DFT results

Task: estimate the transition-state theory on HSE06-D3(BJ)//r2SCAN+rVV10 with a CCSD(T) cluster correction result for the reaction SiH2Cl2(g) → SiH2Cl* + Cl* (dissociative adsorption) at two bonded surface atoms (bare Si and bare Si) on otherwise H-passivated Si(110) surface (1.25 nm² cell) (remark: r2SCAN+rVV10 missed its lab check on barriers).
Answer: base-10 logarithm of the per-site rate (s⁻¹, per free site) of barrier crossing from the gas at 1 Torr and 400 °C 2.4, base-10 logarithm of the per-site rate (s⁻¹, per free site) of barrier crossing from the gas at 1 Torr and 600 °C 2.1, base-10 logarithm of the per-site rate (s⁻¹, per free site) of barrier crossing from the gas at 1 Torr and 800 °C 2.0, base-10 logarithm of the per-site rate (s⁻¹, per free site) of barrier crossing from the gas at 1 Torr and 1000 °C 1.9, log10 of the rate constant in s⁻¹ from the adsorbed state at 400 °C 10.9 and log10 of the rate constant in s⁻¹ from the adsorbed state at 600 °C 11.1

Task: estimate the optB88-vdW//r2SCAN+rVV10 result for the reaction Mo(C6H6)2 → Mo(C6H6)* + C6H6 at a full inhibitor layer of (dimethylamino)trimethylsilane (bound by SiMe3(NMe2) + H* → SiC3H9* + C2H7N; 2.7 per nm²), less one molecule per cell, on OH-terminated amorphous Al2O3 (7.2 OH nm⁻²) (1.11 nm² cell) (remark: not checked against measurements; from a constrained structure, not a true saddle; one patch of a glass that a learned potential made; the slab has a lower form; the true top may be higher).
Answer: activation energy from the adsorbed state 1.45 eV

Q: What does HSE06-D3(BJ)//r2SCAN+rVV10 give for MoO2Cl2 adsorbed on a full inhibitor layer of (diethylamino)trimethylsilane (bound by SiMe3(NEt2) + H* → SiC3H9* + C4H11N; 2.8 per nm²) on amorphous SiO2 with 4.1 OH per nm² (1.45 nm² cell) (remark: not checked against measurements; one patch of a glass that a learned potential made; the slab has a lower form)?
A: The molecular ΔE_ads (negative for binding) is -0.61 eV.

Task: estimate the r²SCAN result for a H interstitial defect (H(i)) in GaSb (in the lowest form on its migration path) (remark: a rival form or path lies close; not checked against measurements).
Answer: trace of the relaxation volume tensor for q = +1, E_F at the VBM 15.9 Å^3 and ΔV_rel (q = +1, E_F = E_C) 38.5 Å^3

Q: What does HSE06 ΔSCF on r2SCAN+rVV10 geometries give for a surface O atom (bonded to 2 H and Zn; donating an H bond to Cl, donating 2 H bonds to O; 0.2 Å below the adsorbate-free surface's top heavy atom) beside reacted ClF3 (split into ClF2O (with O from the slab, on In) and F (on In)) on amorphous InGaZnO4 with a surface OH density of 6.9 nm⁻² (coverage 0.86 per nm²) (remark: its lab check passed, but had no case like this; one small patch, and a learned potential made the glass; the surface is metastable, as it has a lower form; other products may be lower)?
A: The oxygen 1s ionisation energy referred to the adsorbate-free surface's vacuum level after calibration against a single measured line is 538.11 eV and the O 1s binding energy shift relative to the substrate peak is 3.58 eV.

Q: What does r²SCAN give for the Ru_Al-O_i pair in cubic Al (Fm-3m, #225) (108-site supercell, 4.35 Å apart, sharing 1 host neighbour, O beside 4 Al)?
A: The change in relaxation volume upon pair formation is 0.4 Å^3, the largest shift in position of any host atom is 0.17 Å, the q_Bader(Ru) is -3.30 e, the minimum Ru-Al distance is 2.68 Å, the Ru off-site displacement is 0.03 Å and the q_Bader(O) is -1.86 e.

Q: What does PBE0-D3(BJ)/SMD//B3LYP-D4 give for the scission of the germanium–oxygen bond in Ge(OH)3-OSi(OH)3 (a molecular model for the oxide of SiGe) by H3PO4 in water (3 further explicit waters, etchant at 1 mol/L, associative path) (remark: this method missed its lab check; the change with temperature is unreliable)?
A: The per-bond log10 TST rate (rate in s⁻¹) for 1 M etchant at T = 80 °C is 5.4 and the per-bond log10 TST rate (rate in s⁻¹) for 1 M etchant at T = 160 °C is 4.5.

Task: estimate the PBE0-D3(BJ)//ωB97X-D3(BJ) result for the gas-phase dissociation Ru(allyl)2(CO)2 → Ru(allyl)(CO)2 + allyl (remark: not checked against measurements).
Answer: D_0 2.28 eV

Q: What does rev-vdW-DF2 give for SiHCl adsorbed on Rh(111) (remark: this method missed its lab check)?
A: The ΔE_form with SiH4, HCl and H2 gases as the energy reference is -2.68 eV.

Task: estimate the optB88-vdW//rev-vdW-DF2 result for the reaction Ru(C6H6)(chd)* → Ru(cyclo[CCHCHCHCHCH])(chd)* + H* on Ru(10-11) (chd: 1,3-cyclohexadiene) (remark: this method puts whole depositions too far uphill).
Answer: reaction energy E_rxn, non-interacting separate adsorbates -3.02 eV

Q: What does HSE06 on r2SCAN geometries give for a Zn atom (bonded to 4 O at 1.91 to 1.96 Å) in amorphous 2:2:1 indium-gallium-zinc oxide (defect-free, quenched sample 6) (remark: such values missed their lab check; a learned potential made the glass; the sign means little, as η is near 1)?
A: The ⁶⁷Zn quadrupole coupling C_Q (eQV_zz/h) is 6.2 MHz.

Q: What does HSE06 give for substitutional defect Au_Mo in an unsupported 2H-MoTe2 sheet one monolayer thick (remark: not checked against measurements)?
A: The energy to form the neutral defect, taking Au(fcc) and Mo(bcc) as reference states is 3.50 eV.

Q: What does PBEsol ΔSCF on r2SCAN+rVV10 geometries give for a Y atom (bonded to 15 C) of gaseous tris(ethylcyclopentadienyl)yttrium (Y(EtCp)3) (isolated molecule) (remark: its lab check passed, but lacked some of these elements; its calibration, in a metal, may not carry over; less sure for a transition metal in a compound)?
A: The Y 3d5/2 BE (vs. E_vac, one-point calibration to experiment) is 162.18 eV.

Task: estimate the HSE06 result for Cd on Mg's site in MgO (Fm-3m) (in its lowest form at each charge) (remark: not checked against measurements).
Answer: ΔE_f (q = 0) at a hydrostatic volume change ΔV/V_0 = -1.5% 142 meV, ΔE_f (q = 0) at a hydrostatic volume change ΔV/V_0 = +1.5% -136 meV, strain-induced change in formation energy of the defect in charge state 0, most favourable orientation, (001) biaxial strain of -2% 279 meV, strain-induced change in formation energy of the defect in charge state 0, most favourable orientation, (001) biaxial strain of +2% -228 meV, strain-induced shift in formation energy for the lowest-energy defect orientation, uniaxial stress along [110], -1% strain, q = 0 61 meV and strain-induced shift in formation energy for the lowest-energy defect orientation, uniaxial stress along [110], +1% strain, q = 0 -59 meV

Task: estimate the r2SCAN+rVV10 result for one triplet O2 molecule in a-SiBCN (8 at.% H, Si28B24N54C8H10 supercell) (at one cell's lowest site, centred 2.52 Å from the nearest atom of the undisturbed glass, closest contact O to H 2.30 Å, at rest) (remark: the glass is a bond-switching model; the search can miss sites where the gas takes an electron or reacts).
Answer: total Bader charge of the molecule -0.08 e, spin population on the molecule normalised to that of the free molecule 0.97, separation of the bonded atoms in the molecule 1.231 Å, displacement of the most displaced atom of the amorphous host 0.05 Å and strain energy of the glass network 0.01 eV

Task: estimate the RPBE-D3//r2SCAN+rVV10 result for AlCl3 adsorbed on AlN(10-10), with one F on each top Al and one H on each top N (coverage 1.08 per nm², intact) (remark: not checked against measurements; counts from the monomer, though the vapour can be largely dimers).
Answer: adsorption energy, defined as E(adsorbate/surface) − E(surface) − E(free adsorbate) -1.10 eV

Task: estimate the ωB97M-V//ωB97X-D3(BJ) result for the ligand redistribution NbF5(g) + AlH3(g) → NbHF4(g) + AlH2F(g) (remark: not checked against measurements).
Answer: enthalpy of reaction at 298 K -29.1 kJ mol⁻¹, free enthalpy of reaction Δ_rG at 100 °C and 1 bar -37.9 kJ mol⁻¹, free enthalpy of reaction Δ_rG at 200 °C and 1 bar -40.4 kJ mol⁻¹, free enthalpy of reaction Δ_rG at 300 °C and 1 bar -42.9 kJ mol⁻¹ and free enthalpy of reaction Δ_rG at 400 °C and 1 bar -45.3 kJ mol⁻¹

Task: estimate the PBE0-D3(BJ)//ωB97X-D3(BJ) result for the gas-phase dissociation Al(SiCl3)Cl2 → AlCl2 + SiCl3 (remark: not checked against measurements).
Answer: D_0 2.88 eV

Q: What does r²SCAN give for the NiAl(110)/O-terminated α-quartz SiO2(0001) coincidence interface with P substituted on Al sites (substituting for Al 1.4 Å from the interface plane, one solute atom per 1.74 nm², matched at 15:8 surface cells, rotated by 30°, SiO2 strained by 2.9% and 0.8%) (remark: not checked against measurements; an idealized interface, with no sites tried inside the SiO2; the partner has distorted)?
A: The E_seg vs. substitutional solute in bulk NiAl (E_seg < 0: segregation favored) is -1.46 eV.

Task: estimate the HSE06 result for Ta (Im-3m) (remark: not checked against measurements).
Answer: specific Sharvin conductance, (001) plane 1.72 ×10¹⁵ S/m², specific Sharvin conductance, (110) plane 1.65 ×10¹⁵ S/m², specific Sharvin conductance, (111) plane 1.66 ×10¹⁵ S/m² and direction-averaged specific Sharvin conductance 1.68 ×10¹⁵ S/m²

Q: What does PBE0-D4//rev-vdW-DF2 give for solid C9H27PSi3 (SMILES C[Si](C)(C)P([Si](C)(C)C)[Si](C)(C)C) (molecular crystal, space group P21/c, 4 formula units per primitive cell) (remark: the same calculation in rev-vdW-DF2 missed its lab check on differences between like compounds; melting and decomposition are ignored)?
A: The log10 of the 25 °C saturation vapor pressure in Pa is 1.8, the log10 of the 75 °C saturation vapor pressure in Pa is 3.8, the log10 of the 125 °C saturation vapor pressure in Pa is 5.3 and the T_sub at a vapor pressure of 1 Torr is 305 K.

Q: What does ωB97M(2)//PBE0-D3(BJ) give for the gas-phase reaction SiCl2I2 → SiCl2 + I2 (remark: the same calculation in ωB97M-V missed its lab check on main-group barriers; the program warned about an electronic state)?
A: The activation enthalpy at 298 K (one step) is 331.7 kJ mol⁻¹.

Q: What does LC-ωPBE-D3(BJ)/SMD//B3LYP-D4 give for B-N bond breaking by HF(aq) in SiBN modeled as a B(OH)2-NHSiH3 cluster (3 further explicit waters, etchant at 1 mol/L, associative path) (remark: this method missed its lab check; the change with temperature is unreliable)?
A: The per-bond log10 TST rate (rate in s⁻¹) for 1 M etchant at T = 80 °C is 0.7.

Task: estimate the ωB97X-D3(BJ) result for the transition state of the gas-phase ligand exchange Ru(EtCp)(dmpd) + AlH3 → RuH(EtCp) + AlH2(dmpd) (singlet path, step 1 of 2; dmpd: 2,4-dimethylpentadienyl).
Answer: magnitude of the imaginary vibrational frequency 420 1/cm, length of the additional Ru-Al bond between the two reactants 2.97 Å, Ru-Al Mayer bond order (extra bond between the reactants) 0.22 and Hirshfeld group charge Q of the atoms originating from the first reactant 0.37 e

Q: What does RPBE + Boltzmann transport give for NiAs-type PtBi (remark: the same calculation in r2SCAN missed its lab check)?
A: The ρ_a(295 K), phonon-limited is 11.1 micro-ohm cm, the electrical resistivity due to phonon scattering at 295 K, current along c is 16.5 micro-ohm cm and the direction-averaged phonon-limited resistivity at 295 K is 12.5 micro-ohm cm.

Task: estimate the r2SCAN+rVV10 result for a freestanding Hf0.5Zr0.5O2 membrane with (111) faces and 5 cation layers, derived from the polar oIII polymorph (Pca2_1) (polar axis c, Hf and Zr in alternate planes, bare) (remark: not checked against measurements).
Answer: mean bond distance from O to its 2 nearest-neighbor cations at the surface the polarization points away from 1.99 Å, average Bader charge of O bonded to 2 cations at the negative polar face -1.25 e, mean bond distance from O to its 3 nearest-neighbor cations at the surface the polarization points away from 2.14 Å, average Bader charge of O bonded to 3 cations at the negative polar face -1.33 e, mean bond distance from O to its 4 nearest-neighbor cations at the surface the polarization points away from 2.20 Å and average Bader charge of O bonded to 4 cations at the negative polar face -1.33 e

Q: What does B3LYP-D4/C-PCM give for Si-Si oxidation in the SiH(SiH3)2-SiH3 silicon cluster model by HOCl(aq) (3 further explicit waters, etchant at 1 mol/L, one-step oxidation) (remark: this method missed its lab check)?
A: The free energy rise between the two structures that determine the ωB97M-V barrier (25 °C) is 97.2 kJ mol⁻¹.

Q: What does HSE06 give for interstitial F in 4H-SiC (P63mc) (in its lowest form at each charge) (remark: not checked against measurements)?
A: The lowest principal elastic dipole moment at charge -1 and E_F = E_v (positive sign: defect expands the lattice) is 11.2 eV, the middle principal elastic dipole moment at charge -1, Fermi level at VBM (sign convention: positive expands the crystal) is 11.2 eV and the maximum principal elastic dipole, charge -1, E_F − E_VBM = 0 (positive for expansion) is 15.9 eV.

Q: What does r2SCAN-D4//PBE0-D3(BJ) give for gaseous Fe(mmp)2 (mmp: 1-methoxy-2-methyl-2-propoxo)?
A: The triplet energy relative to the quintet is 33.0 kJ mol⁻¹.

Q: What does PBEsol + Boltzmann transport with a constant mean free path give for hexagonal LiHg3 (P63/mmc, #194) (r2SCAN structure) (remark: the same calculation in r2SCAN missed its lab check)?
A: The effective carrier density derived from the magnitude of the averaged Hall coefficient at 295 K is 6.41 ×10²² cm⁻³ and the μ_Hall/ℓ (T = 295 K, MFP ℓ in nm) is 0.753 cm² V⁻¹ s⁻¹.

Q: What does HSE06 give for the B–vacancy complex (BSi–VN) in β-Si3N4 (charge +1, spin 1/2, on the N site with 3 Si at a mean 1.73 Å, about Cs symmetry, nucleus: N with 3 Si at 1.73 to 1.75 Å, 3.36 Å from the atom with the most spin, mean of 2 alike) (remark: this charge is never the stable one)?
A: The integrated p spin density inside the atomic PAW sphere is 0.010 electrons.

Q: What does HSE06 + Boltzmann transport with a constant relaxation time give for tetragonal ZrSiTe (P4/nmm, #129) (r2SCAN structure) (remark: the same calculation in r2SCAN missed its lab check on Hall coefficients for a constant mean free path; without dispersion, so weakly bound layers or chains may lie too far apart; so anisotropic that a polycrystal's value can lie far from the mean)?
A: The ordinary low-field Hall coefficient R_H for B ∥ a at 295 K (negative for electrons) is -5.71 ×10⁻¹⁰ m³/C, the initial slope dρ_H/dB of the ordinary Hall resistivity at 295 K for B ∥ c (negative if electron-like) is 1.10 ×10⁻¹⁰ m³/C and the direction-averaged initial slope dρ_H/dB of the ordinary Hall resistivity at 295 K (negative if electron-like) is -3.44 ×10⁻¹⁰ m³/C.